formula	case	functional	remark	smallest-magnitude principal value of the ⁶⁹Ga hyperfine tensor [MHz]	gallium-69 hyperfine parameter along the principal axis of second-strongest coupling [MHz]	gallium-69 hyperfine parameter along the principal axis of strongest coupling [MHz]
wurtzite GaN	Al-Mn pair ($\mathrm{Al_{Ga}}$–$\mathrm{Mn_{Ga}}$), charge +1, spin 3/2, about C1 symmetry, nucleus: Ga with 4 N at 1.93 to 2.00 Å, 3.21 Å from the atom with the most spin	DFT-HSE06	the isotropic part lacks core polarization	20.8	21.0	25.3